First-principles data

Within DFT-r2SCAN, rhombohedral AuNi₅Sn₆ (#148) (under biaxial strain of -2.25% in the (0001) plane, other dimensions fixed) is found to have a mean distance to the nearest neighbour of 2.529 Å, a shortest distance from Au to its first shell of neighbours of 2.559 Å and a longest distance from Au to its first shell of neighbours of 2.736 Å. Within DFT-HSE06, monoclinic Br₂CoF₂K₂ (#12) (under biaxial strain of +2% in the (001) plane, other dimensions fixed) is found to have a mean distance to the nearest neighbour of 2.363 Å, a shortest distance from F to its first shell of neighbours of 1.929 Å and a longest distance from F to its first shell of neighbours of 1.929 Å. hexagonal Al₅C₃N (#186) (uniaxially strained by +1% along [112̄0], zero transverse strain) was studied in DFT-r2SCAN, where its mean distance to the nearest neighbour equals 1.926 Å, its shortest distance from C to its first shell of neighbours equals 1.890 Å and its longest distance from C to its first shell of neighbours equals 2.195 Å. rhombohedral Al₃O₈ScZn₂ (#166) (at the lattice parameters of Zn₂ScGa₃O₈) was studied in DFT-HSE06, where its mean distance to the nearest neighbour equals 1.977 Å and its mean distance from the Al site to its 6 nearest neighbours equals 1.967 Å. rhombohedral CaH₂Pt (#166) was studied in DFT-HSE06, where its mean distance to the nearest neighbour equals 1.820 Å, its lattice constant a equals 4.029 Å, its lattice constant c equals 12.43 Å and its mean distance from the Ca site to its 6 nearest neighbours equals 2.366 Å. Within DFT-HSE06, trigonal BiLaO₆Ti (#149) (at the lattice parameters of LaZrBiO₆) is found to have a mean distance to the nearest neighbour of 2.073 Å and a mean distance from the Ti site to its 6 nearest neighbours of 2.001 Å. cubic AlCoLiV (#216) (under biaxial strain of +2.4% in the (001) plane, other dimensions fixed) was studied in DFT-HSE06, where its mean distance to the nearest neighbour equals 2.503 Å, its shortest distance from Co to its first shell of neighbours equals 2.503 Å and its longest distance from Co to its first shell of neighbours equals 2.503 Å. trigonal Al₂AsIn₄Sb₅ (#156) (under biaxial strain of +2% in the (0001) plane, other dimensions fixed) was studied in DFT-r2SCAN, where its mean distance to the nearest neighbour equals 2.738 Å, its shortest distance from As to its first shell of neighbours equals 2.661 Å and its longest distance from As to its first shell of neighbours equals 2.758 Å. Within DFT-r2SCAN, La3YO (Pm-3m) (on the lattice of La3InO) is found to have a mean distance to the nearest neighbour of 2.754 Å and a mean distance from the Y site to its 12 nearest neighbours of 3.596 Å. orthorhombic Cu₂NiSc₃ (#65) (under biaxial strain of +3% in the (001) plane, other dimensions fixed) was studied in DFT-r2SCAN, where its mean distance to the nearest neighbour equals 2.800 Å, its shortest distance from Cu to its first shell of neighbours equals 2.827 Å and its longest distance from Cu to its first shell of neighbours equals 2.888 Å. Within DFT-r2SCAN, orthorhombic PtRb₂Se₂ (#71) (under biaxial strain of +3.6% in the (100) plane, other dimensions fixed) is found to have a mean distance to the nearest neighbour of 2.930 Å, a shortest distance from Pt to its first shell of neighbours of 2.506 Å and a longest distance from Pt to its first shell of neighbours of 2.506 Å. Y2ZnGeN4 (I-4) (on the lattice of Sc2ZnGeN4) was studied in DFT-HSE06, where its mean distance to the nearest neighbour equals 1.932 Å and its mean distance from the Y site to its 4 nearest neighbours equals 2.168 Å. Within DFT-r2SCAN, ZrNbRu (I4mm) (on the lattice of TaNbRu) is found to have a mean distance to the nearest neighbour of 2.723 Å and a mean distance from the Zr site to its 14 nearest neighbours of 2.977 Å. rhombohedral Cd₄SnTe₅ (#166) (at the lattice parameters of Pb₄SnTe₅) was studied in DFT-r2SCAN, where its mean distance to the nearest neighbour equals 3.208 Å and its mean distance from the Cd site to its 6 nearest neighbours equals 3.243 Å. hexagonal elemental nitrogen (#194) (uniaxially strained by +4.5% along [112̄0], zero transverse strain) was studied in HSE06+D3, where its mean distance to the nearest neighbour equals 1.102 Å, its shortest distance from N to its first shell of neighbours equals 1.102 Å and its longest distance from N to its first shell of neighbours equals 1.102 Å. monoclinic Al₃V₂ (#12) (uniaxially strained by +2% along [001], zero transverse strain) was studied in DFT-r2SCAN, where its mean distance to the nearest neighbour equals 2.608 Å, its shortest distance from V to its first shell of neighbours equals 2.506 Å and its longest distance from V to its first shell of neighbours equals 2.760 Å. monoclinic LaNa₂S₃ScSe (#6) (under biaxial strain of +2% in the (010) plane, other dimensions fixed) was studied in DFT-r2SCAN, where its mean distance to the nearest neighbour equals 2.782 Å, its shortest distance from Se to its first shell of neighbours equals 2.793 Å and its longest distance from Se to its first shell of neighbours equals 3.065 Å. tetragonal CGe₄Sn (#119) (under biaxial strain of +1.5% in the (001) plane, other dimensions fixed) was studied in DFT-r2SCAN, where its mean distance to the nearest neighbour equals 2.348 Å, its shortest distance from C to its first shell of neighbours equals 2.215 Å and its longest distance from C to its first shell of neighbours equals 2.215 Å. rhombohedral ordered Sn₀.₃₇₅Si₀.₆₂₅ (#160) (at the lattice parameters of Ge₃Si₅) was studied in DFT-r2SCAN, where its mean distance to the nearest neighbour equals 2.334 Å and its mean distance from the Sn site to its 4 nearest neighbours equals 2.513 Å. Within DFT-r2SCAN, MgZn3STe3 (R3m) (on the lattice of CdZn3STe3) is found to have a mean distance to the nearest neighbour of 2.520 Å and a mean distance from the Mg site to its 4 nearest neighbours of 2.696 Å. Within DFT-r2SCAN, hexagonal MoN₆Nb₂Zr₃ (#187) (at the lattice parameters of HfZr₃Nb₂N₆) is found to have a mean distance to the nearest neighbour of 2.238 Å and a mean distance from the Mo site to its 6 nearest neighbours of 2.202 Å. LaSc3InN5 (Imm2) (on the lattice of YSc3InN5) was studied in DFT-HSE06, where its mean distance to the nearest neighbour equals 2.219 Å and its mean distance from the La site to its 6 nearest neighbours equals 2.428 Å. trigonal cadmium monosulfide (#152) was studied in DFT-PBEsol (remark: doubtful: the cell may not be fully relaxed), where its mean distance to the nearest neighbour equals 2.542 Å and its lattice constant a equals 4.017 Å. Within DFT-PBEsol, monoclinic S₂SeSi₂ (#9) (at the lattice parameters of Ge₂SeS₂) is found to have a mean distance to the nearest neighbour of 2.193 Å and a mean distance from the Si site to its first shell of neighbours of 2.284 Å.